Task: estimate the DFT-r2SCAN result for high-pressure orthorhombic FeP<sub>4</sub>.
Answer: incompressibility 147 GPa

Task: estimate the phonons at Γ and the response to a field (r²SCAN) result for Sr<sub>2</sub>SeS (space group R-3m).
Answer: static dielectric constant used in AMSET 10.5 and effective polar optical phonon energy ħω_po 30 meV